{"formula": "surface of dried amorphous SiO2, with exposed Si atoms under strain and 1.4 free OH per square nanometre", "case": "surface O atom (bonded to H and Si; donating an H bond to O; 0.8 Å below the adsorbate-free surface's top heavy atom) beside reacted BuPO3H2 (split into C4H10O3P (on Si) and H (on O)), 0.69 nm⁻² coverage", "xc": "HSE06 ΔSCF on r2SCAN+rVV10 geometries", "remark": "its lab check passed, but had no case like this; one small patch, and a learned potential made the glass; the surface is metastable, as it has a lower form; other products may be lower", "binding energy Eb of the oxygen 1s level with respect to the vacuum level of the surface without adsorbates (calibrated to one measured line) [eV]": 537.62, "oxygen 1s core-electron binding energy shift (ΔCEBE) from the same level in the substrate [eV]": -0.54}
{"formula": "hydroxylated monoclinic HfO2(-111) surface (2.3 terminal OH/nm², 2.3 bridging OH/nm²)", "case": "surface O atom (bonded to 3 Hf, and to Mo of the adsorbate; 1.1 Å below the adsorbate-free surface's top heavy atom) beside intact adsorbed MoO2Cl2, 0.76 nm⁻² coverage", "xc": "PBEsol ΔSCF on r2SCAN+rVV10 geometries", "remark": "its lab check passed, but had no case like this", "binding energy Eb of the oxygen 1s level with respect to the vacuum level of the surface without adsorbates (calibrated to one measured line) [eV]": 535.62, "oxygen 1s core-electron binding energy shift (ΔCEBE) from the same level in the substrate [eV]": 0.27}
{"formula": "non-crystalline Al2O3 carrying 7.2 OH per nm² of surface", "case": "surface O atom (bonded to H and 2 Al; donating an H bond to O; 3.3 Å below the adsorbate-free surface's top heavy atom) beside reacted XeF2 (split into Xe (with no bond to the surface) and 2 × F (on Al)), 0.90 nm⁻² coverage", "xc": "PBEsol ΔSCF on r2SCAN+rVV10 geometries", "remark": "its lab check passed, but had no case like this; one small patch, and a learned potential made the glass; the surface is metastable, as it has a lower form; other products may be lower", "binding energy Eb of the oxygen 1s level with respect to the vacuum level of the surface without adsorbates (calibrated to one measured line) [eV]": 536.81, "oxygen 1s core-electron binding energy shift (ΔCEBE) from the same level in the substrate [eV]": 0.76}